DFT results

compound  space group  functional  remark  result
Mo2TeS3  #156  r2SCAN+D4  or more  electron effective mass in the heaviest direction 50 m₀
Sr3Sc2O5Cl2  I4/mmm  r2SCAN+rVV10  or more  electron effective mass in the heaviest direction 50 m₀; effective hole mass m_h* along the direction of largest mass 50 m₀
Ba4Hf3PoO12  #87  DFT-r2SCAN  or more  electron effective mass in the heaviest direction 50 m₀
TaNbO4Br2  #11  r2SCAN+rVV10  or more  electron effective mass in the heaviest direction 50 m₀
ScOCl  #59  DFT-r2SCAN  or more  electron effective mass in the heaviest direction 50 m₀
ZnWO2Cl4  #8  r2SCAN+D4  or more  electron effective mass in the heaviest direction 50 m₀
LiCa2Ta3O10  #119  a calculation of effective masses (r2SCAN on HSE06's structure, without spin-orbit coupling)  or more  electron effective mass in the heaviest direction 50 m₀; effective hole mass m_h* along the direction of largest mass 50 m₀
W2Mo3Se2S8  #156  r2SCAN+D4  or more  electron effective mass in the heaviest direction 50 m₀
CaTiN2  #59  DFT-r2SCAN  or more  electron effective mass in the heaviest direction 50 m₀
CsBa2Nb3O10  P4/mmm  DFT-r2SCAN  or more  electron effective mass in the heaviest direction 50 m₀; effective hole mass m_h* along the direction of largest mass 50 m₀
α-HfNI  -  DFT-r2SCAN  or more  electron effective mass in the heaviest direction 50 m₀
Tl2FeIF4  #38  DFT-r2SCAN  or more  electron effective mass in the heaviest direction 50 m₀; effective hole mass m_h* along the direction of largest mass 50 m₀
PbWO4  #9  a calculation of effective masses (r2SCAN on HSE06's structure, without spin-orbit coupling)  or more  electron effective mass in the heaviest direction 50 m₀
BiI2Cl  #44  DFT-r2SCAN  or more  electron effective mass in the heaviest direction 50 m₀
In2ZrS4Cl2  #164  a calculation of effective masses (r2SCAN on HSE06+D3's structure, without spin-orbit coupling)  or more  electron effective mass in the heaviest direction 50 m₀
Ge2Cl  #164  r2SCAN+D4  or more  electron effective mass in the heaviest direction 50 m₀